| compound | symmetry | system | theory | remark | result |
|---|---|---|---|---|---|
| neutral B atom interacting with a neutral Cd atom in vacuum | - | energies in the center-of-mass system, collision at zero impact parameter, lowest state found | scalar-relativistic ωB97M-V | not checked against measurements | apsis of the collision at 1000 eV 0.3919 Å; apsis of the collision at 3000 eV 0.2491 Å |
| amorphous SiO2 film surface with an areal OH density of 4.1/nm² | - | reaction O-H* + Ru(PhEt)(Et-chd) → O-Ru(PhEt)(Et-chd·H)* (Ru(PhEt)(Et-chd) = (1-ethyl-1,4-cyclohexadiene)(ethylbenzene)ruthenium) at a full inhibitor layer of butylphosphonic acid (bound by BuPO3H2 + OH* → PC4H10O3* + H2O; 3.4 per nm²), less one molecule per cell,, simulation cell cross-section 1.45 nm² | HSE06-D3(BJ)//r2SCAN+rVV10 | not checked against measurements; a spectator ligand has slipped on or left its metal; an unconfirmed saddle; one patch of a glass that a learned potential made; the slab has a lower form | ETS − E(separated reactants) 0.86 eV; ΔE‡ (from the adsorbed state) 1.93 eV; ΔETS = ETS(with inhibitor) − ETS(without inhibitor), best site on each surface 1.67 eV |
| second intermediate in the aqueous cleavage of the Si-N bond of Si(NH2)3-N(SiH3)2 (a cluster model of silicon nitride) by two HF | - | 3 further explicit waters, etchant at 1 mol/L, its parts already together, associative path; at this point: adduct | ωB97M-V/SMD//B3LYP-D4 | - | Wiberg bond order (WBO) of the silicon–nitrogen bond to the leaving group 0.70; IAO partial charge of the central Si 1.78 e; IAO partial charge of the leaving nitrogen atom -1.34 e; Wiberg bond index of the newly formed Si–F bond 0.57 |
| neutral Al atom interacting with a neutral Ga atom in vacuum | - | energies in the center-of-mass system, collision at zero impact parameter, lowest state found | scalar-relativistic r2SCAN | not checked against measurements | apsis of the collision at 1 eV 1.819 Å; apsis of the collision at 3 eV 1.692 Å; apsis of the collision at 10 eV 1.458 Å; apsis of the collision at 30 eV 1.182 Å; apsis of the collision at 100 eV 0.897 Å; apsis of the collision at 300 eV 0.684 Å |
| amorphous Al2O3 film surface with an areal OH density of 7.2/nm² | - | reaction HfCl4 → HfCl3* + Cl*, in-plane cell area 1.11 nm², pressure of the gas 10 Pa | transition-state theory on ωB97M-V//r2SCAN+rVV10 | r2SCAN+rVV10 missed its lab check on sticking probabilities; includes a surface proton's move; one patch of a glass that a learned potential made; other bonds change too; the slab has a lower form | log10 k_fwd (k_fwd in s⁻¹, adsorbed reactant) at 250 °C 11.0 |
| cassiterite (tin dioxide) | - | N at the O position, lowest-energy structure taken separately for each charge | hybrid DFT (HSE06) | not checked against measurements | Ω_rel at q = 0 3.0 Å³ |
| AlI adsorbed on Mo(321) | - | - | optB88-vdW//rev-vdW-DF2 | the same calculation in rev-vdW-DF2 missed its lab check on binding energies | free energy of adsorption with harmonic vibrational contributions at 200 °C and 10 Pa -2.70 eV; free energy of adsorption with harmonic vibrational contributions at 300 °C and 10 Pa -2.45 eV; free energy of adsorption with harmonic vibrational contributions at 400 °C and 10 Pa -2.20 eV |
| the gas-phase reaction HfCp(OtBu)3 → HfCp(OtBu)2 + OtBu | - | - | r2SCAN-D4//PBE0-D3(BJ) | not checked against measurements | DH_298 (bond dissociation enthalpy) 452.5 kJ mol⁻¹ |
| amorphous InGaZnO4 of low density (4.75 g/cm³) | - | O atom (bonded to 2 In and 1 Ga; 3.30 Å from the defect) at an O vacancy holding two H (charge +2; as one H on metal and a hydroxyl; the missing O was bonded to 2 In, 1 Ga and 1 Zn; nearest metals Ga at 1.9 Å, In at 2.2 Å, In at 2.6 Å, Zn at 2.6 Å and Zn at 3.5 Å) | LAK on r2SCAN geometries | such values missed their lab check; a learned potential made the glass | oxygen-17 quadrupolar coupling C_Q -4.99 MHz |
| MFM capacitor at V = 0 (film: Pca21 Hf0.5Zr0.5O2 (111), both electrodes: Ru (0001)) | - | ordered alloy, 6 cation layers thick, Ru (hcp) strained to the film's in-plane lattice, single down-polarized domain, abrupt interfaces, polarization zero at cubic fluorite, top interface enriched by 1/2 H per topmost cation | PBEsol with a finer k-mesh on r2SCAN+rVV10 geometries | not checked against measurements; includes any change in the interface's reconstruction | energy change from the stoichiometric interface (relative to H2 at 0 K, uncorrected) -0.31 eV per H added |
| gaseous SiF3N(CH3)2 | - | - | PBE0-D3(BJ) | - | shortest C-H distance 1.090 Å; max. C-H bond length 1.10 Å; C-N interatomic distance 1.45 Å; Si-N interatomic distance 1.67 Å; Si-F interatomic distance 1.58 Å |
| Si–N scission by HF2⁻(aq) in SiH(NH2)2-NHSiH3 (H-rich nitride/polysilazane cluster model) | - | 3 added explicit waters, c(etchant) = 1 mol/L, along the associative path | LC-ωPBE-D3(BJ)/SMD//B3LYP-D4 | this method missed its lab check | Gibbs free energy of the third intermediate (adduct) relative to the separated reactants at 25 °C 21.9 kJ mol⁻¹; Gibbs free energy of the fourth transition state (Si-N bond cleavage) relative to the separated reactants at 25 °C 36.5 kJ mol⁻¹; ΔGPC relative to isolated reactants (T = 25 °C) -41.0 kJ mol⁻¹ |
| gas-phase dissociation SiH3Et → SiH2Et + H | - | - | B2GP-PLYP-D3(BJ)//ωB97X-D3(BJ) | not checked against measurements | bond strength (BDE, 0 K) 3.84 eV |
| Si(100)-(2×1):NH2,H (1 NH2 + 1 H per dimer, all NH2 on one side of the row) | - | reaction N-H* + SiH(NMe2)3 → N-SiH(NMe2)2* + HNMe2 (first ligand exchange), slab area 1.18 nm² per cell | rev-vdW-DF2//r2SCAN+rVV10 | not checked against measurements | adsorption energy E_ads of the reactant (negative = exothermic) -0.60 eV; reaction energy from separated reactants to separated products -0.43 eV; net energy change from isolated reactants to isolated products at the most favorable site examined -0.48 eV; ΔE_rxn from separated reactants to products still adsorbed on the surface -0.73 eV; energy change on desorption of the product molecule (adsorbed → gas) 0.29 eV |
| CCCC adsorbed on Ir(111) | - | - | optB88-vdW//rev-vdW-DF2 | the same calculation in rev-vdW-DF2 missed its lab check | formation energy relative to CH4(g) and H2(g) 7.46 eV |
| the gas-phase ion-pair formation e⁻ + SiMe2(OtBu) → SiMe(OtBu)⁺ + CH3⁻ + e⁻ | - | - | B2GP-PLYP-D3(BJ)//ωB97X-D3(BJ) | not checked against measurements | 0 K thermochemical limit for the reaction 9.71 eV |
| Cl/Ru(0001) with 5.3 Cl atoms nm⁻² adsorbed on the originally clean surface | - | reaction 1/2 Cl2(g) → Cl(surface), 0.76 nm^2 surface supercell | RPBE//r2SCAN+rVV10 | r2SCAN+rVV10 missed its lab check | integral reaction energy at this coverage, averaged from zero coverage -2.05 eV; mean energy change of the reaction on going from 4.0 nm⁻² to this coverage -2.12 eV |
| neutral I atom interacting with a neutral Pt atom in vacuum | - | energies in the center-of-mass system, collision at zero impact parameter, lowest state found | scalar-relativistic LDA | not checked against measurements | apsis of the collision at 300 eV 1.021 Å; apsis of the collision at 1000 eV 0.767 Å; apsis of the collision at 3000 eV 0.565 Å |
| the gas-phase dissociation Ru(CO)4(CNMe)⁻ (in loosely held pieces) → Ru(CO)4⁻ + CNMe | - | CNMe: methyl isocyanide | ωB97M-V//ωB97X-D3(BJ) | not checked against measurements | fragmentation energy at 0 K 0.41 eV |
| dissociative ionization of gas-phase CH2Cl by electron impact to give CHCl⁺ + H + 2e⁻ | - | - | r2SCAN-D4//ωB97X-D3(BJ) | not checked against measurements | 0 K thermochemical limit for the reaction 13.50 eV |
| dissociative ionization of gaseous WF(NH2) to WF⁺ + NH2 + 2e⁻ by electron impact | - | - | B2GP-PLYP-D3(BJ)//ωB97X-D3(BJ) | not checked against measurements; a ground state's spin is unsure | 0 K thermochemical limit for the reaction 12.55 eV |
| ferroelectric lithium tantalate | - | Ti in an interstitial position, optimal growth conditions for doping, Ti at -1.33 eV on a chemical-potential scale where the pure element is 0 | r2SCAN with HSE06 band edges | a lower state may be missing; not checked against measurements | E_form at the VBM (q = +2) -6.79 eV |
| organosilicate glass (SiCOH) with one methyl group to each Si (modelled as Si22C22O33H66) | - | reaction Si-CH3 + H2 → Si-H + CH4 of one molecule with one Si-CH3 bond, at one 1.85 Å bond picked for a low product, with the attacked Si bonded to 3 O and 1 C, and the leaving C to 3 H and 1 Si at angles of 110°, 110° and 113° to the bond | rev-vdW-DF2 on r2SCAN+rVV10 geometries | barely checked against measurements; the glass is a bond-switching model; other bonds change too; probably about 0.2 eV too low, to judge by coupled cluster on molecules | barrier height ΔE‡ relative to the infinitely separated molecule and glass 3.09 eV; transition-state energy above the molecule's lowest state beside the bond 3.01 eV |
| 3C-SiC | F-43m | Zr on C's site, neutral, Zr relaxed off the site, like an interstitial beside a vacancy | r2SCAN + T-matrix and Boltzmann transport | this method missed its lab check; may not be converged in the phonon mesh | defect concentration for a 10% reduction in lattice thermal conductivity at 300 K 1.6e+18 cm⁻³; defect concentration for a 50% reduction in lattice thermal conductivity at 300 K 2.6e+19 cm⁻³ |